We ran DD-PBE0 on HSE06 geometries on Hf_C in C (Fd-3m, cubic) (defect charge -1, total spin 1/2, point symmetry close to D2d) and found that its N↑ − N↓ summed over all C atoms is 0.62 electrons and its N↑ − N↓ summed over all Hf atoms is 0.38 electrons.
When C on O's site next to Mg on Hf's site in HfZrO4 (Pc) (polar orthorhombic phase, Hf and Zr in alternate (001) planes, charge -1, spin 1/2, on the O site with 2 Hf and 1 Zr at a mean 2.11 Å, about C1 symmetry) is calculated with DFT-HSE06, the N↑ − N↓ summed over all C atoms is 0.61 electrons, the N↑ − N↓ summed over all Hf atoms is 0.06 electrons, the N↑ − N↓ summed over all Mg atoms is 0.02 electrons, the N↑ − N↓ summed over all O atoms is 0.25 electrons and the N↑ − N↓ summed over all Zr atoms is 0.07 electrons.